{"formula": "amorphous HfO2 with 6.7 F atoms/nm²", "case": "surface Hf atom (bonded to 4 O and 2 F; 3.4 Å below the surface's top heavy atom)", "xc": "r2SCAN ΔSCF on r2SCAN+rVV10 geometries", "remark": "its lab check passed, but had no case like this; one small patch, and a learned potential made the glass; the surface is metastable, as it has a lower form; its calibration, in a metal, may not carry over; less sure for a transition metal in a compound", "Hf 4f7/2 BE (vs. E_vac, one-point calibration to experiment) [eV]": 22.77}